formula	symmetry	method	remark	result
C14H38N4NiO10	P-1	r²SCAN+rVV10	-	net magnetization 0.045 T
ThNi2Sn2	P4/nmm	DFT-r2SCAN	-	spectral position of the reflectivity minimum 390 nm; reflectance at the dip minimum 40 %
Ni6ZnAl8	R-3	DFT-r2SCAN	-	ΔHf -0.58 eV/atom
SrLaC4	C2/m	DFT-r2SCAN	-	volume 17.9 A^3/atom
RbPuWO6	Imma	DFT-r2SCAN	-	hole effective mass along [010] 3.2 m0; mh* along c 8.8 m0; a-axis hole effective mass 14 m0
Y2PdGa2	C2/m	DFT-r2SCAN	metallic, and in good metals electrons carry most of the heat	B/G 2.20; longitudinal speed of sound 4.61 km s⁻¹; speed of sound (transverse waves) 2.45 km s⁻¹; average speed of sound 2.74 km s⁻¹; θ_Debye 294 K; minimum phonon thermal conductivity 0.69 W/m-K
AuIn5Se8	F-43m	r²SCAN+rVV10	-	bulk elastic modulus 66 GPa
Be2Am2GeO7	P-421m	DFT-r2SCAN	-	net magnetization 1.00 T
CsOCN	Ima2	DFT-r2SCAN	-	volume 21.4 A^3/atom
TaNbFe	Ima2	DFT-r2SCAN	-	bulk elastic modulus 194 GPa
MgCuAl	Fmmm	DFT-r2SCAN	-	unscreened plasma energy of the conduction electrons 6.73 eV; smallest principal Drude plasma energy ħω_p 5.60 eV; lowest-energy plasmon 14.05 eV; Q_LSP (−ε′/ε″) at 633 nm 0.50; solar absorptance at zero transmittance 25 %; luminous transmittance of a 10 nm thick film 15 %
Ca3HfPt4	P4/mmm	DFT-r2SCAN	-	interband part of Im ε(ω) at a photon energy of 0.5 eV 34; interband part of Im ε(ω) at a photon energy of 0.75 eV 44; interband part of Im ε(ω) at a photon energy of 1 eV 76; interband part of Im ε(ω) at a photon energy of 1.25 eV 38; interband part of Im ε(ω) at a photon energy of 1.5 eV 21; interband part of Im ε(ω) at a photon energy of 2 eV 12